First-principles data

compound  symmetry  case  theory  result
purple plague (AuAl2)  Fm-3m  Al 2p core-level photoemission, reference: aluminium, in space group 225  r²SCAN  BE relative to E_F 72.93 eV; core-level shift (CLS) 0.23 eV; initial-state contribution to the core-level shift 0.08 eV; core-hole screening contribution to the binding energy shift 0.15 eV
VIrGe  F-43m  -  r²SCAN  Kurtz–Perry effective second-harmonic generation coefficient d_KP 96.8 pm/V; largest nonlinear optical coefficient d with fundamental and second harmonic polarised in the same direction 132 pm/V; refractive index 5.038; Miller's delta 0.007 pm/V
Mn2GeO4  Pbam  -  r2SCAN+U and HSE06  highest polar LO phonon frequency 682 cm^-1
Zr9Mo4Co  P6_3/mmc  -  r²SCAN  average on-site force constant of Zr 123 N/m; average on-site force constant of Mo 165 N/m; average on-site force constant of Co 94 N/m